DFT results

Formula	Space group	Method	Remark	Energy of mixing ΔE_mix (reference states: PbSe2 and PbS2, both in space group Pnnm) [meV/atom]
ordered PbSe0.5S1.5	Pm, #6	DFT (PBEsol)	doubtful: the cell and its end members may not have kept one structure	-3.991